Calculated properties

cubic GeTe(100) covered by hexagonal Sc2O2S(0001); r²SCAN+rVV10; work of separation: 0.38 J m⁻²; d_min (film–substrate): 3.16 Å; interface dipole: 0.13 eV
triclinic HfZrO4(001) [baddeleyite (001)] covered by tetragonal Ti5Te4(110); r²SCAN+rVV10 (remark: this method failed a lab check: work of separation); work of separation: 1.08 J m⁻²